{"compound": "Al impurity at the hcp Ru (10-12)[1-210] symmetric tilt GB", "system": "solute in place of Ru, solute density per area 2.92 nm⁻²", "method": "LAK + Landauer transport", "remark": "the same calculation in r2SCAN missed its lab check on pure metals' clean boundaries; may not be converged", "Δγ_GB (specific resistance change from the clean GB) [fΩ m²]": 0.038, "specific resistance [fΩ m²]": 0.589, "mean electron reflection probability [%]": 50.7, "specific Landauer conductance (per unit area) [×10¹⁵ S/m²]": 0.8607}